First-principles data

compound, system, functional, remark, result
amorphous indium-zinc oxide (2:1 In:Zn), "O atom (bonded to 3 In and 1 Zn; 3.68 Å from the defect) at an O vacancy holding one H (charge +1; as H on metal; the missing O was bonded to 4 In; nearest metals In at 2.1 Å, In at 2.2 Å, In at 2.4 Å, In at 2.8 Å and Zn at 3.7 Å)", r²SCAN, such values missed their lab check; a learned potential made the glass; the structure isn't a minimum in HSE06, ¹⁷O QCC (C_Q) 1.16 MHz; quadrupolar asymmetry parameter ηQ 0.37
amorphous In-Ga-Zn oxide (In:Ga:Zn = 2:3:1), "O atom (bonded to 1 In and 2 Ga; 3.60 Å from the defect) at interstitial H (charge +1; as a hydroxyl; nearest metals Ga at 2.4 Å, Ga at 2.5 Å, In at 2.7 Å, Ga at 2.9 Å and Ga at 3.0 Å)", HSE06 on r2SCAN geometries, such values missed their lab check; a learned potential made the glass, ¹⁷O QCC (C_Q) 4.72 MHz
amorphous In-Ga oxide (In:Ga = 1:5), "O atom (bonded to 2 Ga; 3.90 Å from the defect) at an O vacancy holding one H (charge +1; as H on metal; the missing O was bonded to 4 Ga; nearest metals Ga at 1.9 Å, Ga at 2.1 Å, Ga at 2.5 Å, Ga at 2.7 Å and Ga at 3.0 Å)", LAK on r2SCAN geometries, such values missed their lab check; a learned potential made the glass; the structure isn't a minimum in HSE06; includes a lasting rearrangement of the glass, ¹⁷O QCC (C_Q) 4.98 MHz
amorphous gallium-zinc oxide (5:1 Ga:Zn), "O atom (bonded to 3 Ga at 1.81 to 2.14 Å), sample 7, generated by quenching, no defect introduced", r²SCAN, such values missed their lab check; a learned potential made the glass, ¹⁷O QCC (C_Q) 3.54 MHz; quadrupolar asymmetry parameter ηQ 0.66